Calculated properties

Sr2C3 (No. 58) | DD-RSH-CAM+SOC | theoretical Eg (direct): 2.716 eV